{"compound": "zinc tin fluoride ZnSnF4", "space_group": "Pnna", "method": "r²SCAN+rVV10", "magnetic moment [μB/atom]": 0.00}